| formula | symmetry | system | method | result |
|---|---|---|---|---|
| YCo2B2 | I4/mmm | dilute Cu solute | r2SCAN | heat of solution of Cu 0.87 eV; heat of solution of Cu at saturation 1.04 eV; change of volume by one atom of Cu -0.7 Å³; excess of the heat at saturation over that from the element 0.17 eV |
| KSrN₂H₃ | P2₁/m, no. 11 | - | G0W0 with spin-orbit coupling | calculated band gap 3.36 eV |
| SnPbGa₃Hf₁₀C₆ | P3m1, no. 156 | - | r2SCAN | density 11.54 g/cm³; energy above competing phases 39 meV/atom; cohesive energy 6.73 eV/atom; states at Fermi level 0.22 per eV per atom |
| CoLi₅N₃ | C2/m, no. 12 | - | r2SCAN | volume 9.1 Å³/atom |